DFT results

crystal; symmetry; method; remark; energy of formation [eV/atom]
LiYNiSi; F-43m; DFT (LDA); -; -0.61
WTaNbAl9; Fmm2; r2SCAN+SOC; -; -0.32
LaRhP; P-6m2; PET-OMAD-S (machine-learned potential); -; -1.25
SrZn2Pd3; P6/mmm; AM05; -; -0.61
SrCuGe; P-6m2; hybrid DFT (HSE06); doubtful: it includes the strain energy of another functional's geometry; -0.40
ordered Hf2.5Ti0.5Sn; I4/mmm; r2SCAN+SOC; -; -0.26
perovskite Ti3AlC; -; PET-OMat-S (machine-learned potential); -; -0.62
Cd3Sn; Pm-3m; DFT (LDA); -; 0.06
Pt2AuZn3; P4/mmm; DFT (r2SCAN); -; -0.49
TiSnTe; P4/nmm; PET-OMat-S (machine-learned potential); -; -0.41
Rb2AcYS4; P2/m; PET-MAD-S 1.6 (machine-learned potential); -; -2.17
Mo8CrW; P-1; PET-OMat-S (machine-learned potential); -; 0.03
PtPdAgSb; F-43m; DFT-PBEsol; -; -0.22
ScYN2; Pmmn; DFT-PBEsol; -; -1.94
ordered CdGeP0.5Sb0.5As; C2; SevenNet-l3i5 (machine-learned potential); -; -0.07
BaPt2In2; I4/mmm; SevenNet-0 (machine-learned potential); -; -0.71
SrCu4Ag; F-43m; DFT (r2SCAN); -; 0.00
La2NiZn; R3m; AM05; -; -0.22
ScGe2GaSeS4; Cm; MACE-MPA-0 (machine-learned potential); -; -0.68
K2SCl6; Fm-3m; WC; -; -1.07
GeSi4C5; I-4m2; hybrid DFT (HSE06); doubtful: it includes the strain energy of another functional's geometry; -0.17
Zr2Cu3Ga; R-3m; PET-OMat-S (machine-learned potential); -; -0.24
Ti6GaSb; Pm-3; DFT (r2SCAN); -; -0.38
Ti3WZn2; P4/mmm; PET-MAD-S 1.6 (machine-learned potential); -; -0.17